First-principles data

optB88-vdW//r2SCAN+rVV10 run on NH2/NH-terminated amorphous Si3N4 (4.3 NH2/nm², 4.3 NH/nm²), reaction N-H* + Ru(EtCp)(dmpd) → N-Ru(dmpd)* + EtCpH (Ru(EtCp)(dmpd) = (2,4-dimethylpentadienyl)(ethylcyclopentadienyl)ruthenium), supercell area of 1.16 nm² (remark: not checked against measurements; its edge-sharing tetrahedra may be unusually reactive; one patch of a glass that a learned potential made; the slab has a lower form) finished: reaction energy with the products still adsorbed, referenced to the separated reactants = 0.30 eV, E(separated products) − E(separated reactants) = 1.22 eV, desorption energy of the gaseous by-product = 0.92 eV
harmonic transition-state theory on optB88-vdW//rev-vdW-DF2 run on surface reaction Al(N(CH3)2)2(ads) + TiF4(ads) → Al(N(CH3)2)2F(ads) + TiF3(ads) on Al-terminated γ-TiAl(110) (remark: the same calculation in rev-vdW-DF2 missed its lab check on barriers) finished: 200 °C forward rate constant per site at unit coverages, log10(k/s⁻¹) = 8.3, 300 °C forward rate constant per site at unit coverages, log10(k/s⁻¹) = 9.1, 400 °C forward rate constant per site at unit coverages, log10(k/s⁻¹) = 9.7, common logarithm of the rate constant of the back reaction in s⁻¹ per site, at 300 °C and unit coverages = 12.3
RPBE//rev-vdW-DF2 run on reaction Mo((CH3)3CN)* → MoN* + CH3C(CH3)CH3* on Mo/N-terminated β-Mo2N(001) (remark: the program warned about an electronic state; the barrier may be too low, as DFT didn't follow the whole path) finished: reaction barrier measured from the adsorbed reactant = 1.37 eV
RPBE run on coherently strained Ir on Cu(100) (remark: the same calculation in r2SCAN+rVV10 missed its lab check on wetting) finished: energy per atom to add ML 1, referenced to strain-free bulk metal (negative if wetting) = 0.76 eV, energy cost per atom of growing monolayer 2 from strain-free bulk metal = 0.22 eV, energy cost per atom of growing monolayer 3 from strain-free bulk metal = 0.18 eV, change in surface energy on adding the first monolayer, relative to the bulk metal = 1.80 J/m^2, monolayer binding energy per adatom, relative to atoms in vacuum, for the first ML (> 0 if bound) = 5.77 eV, first-monolayer subsurface energy relative to the surface overlayer, per atom (negative if burial is favoured) = -0.23 eV
DD-PBE0 on HSE06 geometries run on HfZrO4 [Pc], Ga substitutional on Hf (GaHf), polar orthorhombic phase, Hf and Zr in alternate (001) planes, charge 0, spin 1/2, about C1 symmetry, nucleus: Zr with 7 O at 2.01 to 2.36 Å, 2.36 Å from the atom with the most spin (remark: a lower, rearranged state exists; the isotropic part lacks core polarization) finished: ⁹¹Zr anisotropic hyperfine coupling constant b (A∥ = a + 2b) = 0.27 MHz
r2SCAN with HSE06 band edges run on tetragonal BaTiO3, As interstitial (As_i) (remark: the perfect host is probably unstable at 0 K; a lower state may be missing; a charge may not be stable; the host's gap is unsure) finished: (4+/3+) level relative to the valence band maximum = 1.31 eV, (4+/3+) level's depth below the conduction band minimum = 1.99 eV
r2SCAN+rVV10 run on amorphous Si4O5N2, one Ne atom (remark: not checked against measurements; a learned potential made the glass; in some cells the top is approximate, as no saddle converged, or the barrier is only a lower bound for its path) finished: median Ea for permeation (highest transition state on the easiest route through the glass vs. the free gas, n = 5 cells) = 0.65 eV, permeation activation energy EP including zero-point energy (highest point of the easiest path across the glass, gas-phase reference, 5-cell median) = 0.68 eV, median diffusion barrier over 5 cells (highest point on the lowest-barrier path through the glass, relative to the lowest-energy site) = 0.81 eV, ZPE-corrected diffusion barrier (highest point on the lowest-barrier path through the glass, relative to the most stable site, median of 5 cells) = 0.84 eV
ωB97X-D3(BJ) run on gas-phase reaction Al(CH3)3 + Si(OCH3)(OSiH3)3 → Al(OSi(OSiH3)3)(CH3)2 + C2H6, second reactant: a molecular model of a methoxy group; surface modeled: silica finished: length of the first reactant's aluminum–carbon bond undergoing reaction = 1.96 Å, Al–C Mayer bond order in the first reactant (reacting bond) = 1.05, q_Hirshfeld(Al) in the first reactant = 0.59 e, r(C-O) for the reacting bond of reactant 2 = 1.42 Å, Mayer bond order in reactant 2 of the C–O bond involved in the reaction = 0.87, carbon partial charge in reactant 2 (Hirshfeld scheme) = -0.02 e